Calculated properties

r2SCAN meta-GGA run on glassy InGaZnO4, O atom (bonded to 1 In, 1 Ga and 2 Zn; 3.10 Å from the defect) at interstitial H (charge -1; as a hydroxyl; nearest metals Ga at 2.6 Å, Zn at 2.6 Å, Zn at 2.7 Å, In at 3.0 Å and Ga at 3.2 Å) (remark: not checked against measurements; a learned potential made the glass; it may ionize in a larger cell; metals trap two of the electrons, and in HSE06 such forms are almost never as stable as charge +1; includes a lasting rearrangement of the glass; without the cell's charged background, about 0.2 eV higher per unit of positive charge; with the core hole its sign may differ) finished: initial-state O 1s binding-energy shift (relative to its element's mean in the defect-free film) = -0.24 eV, initial-state O 1s binding-energy shift (relative to the same atom without the defect) = -0.33 eV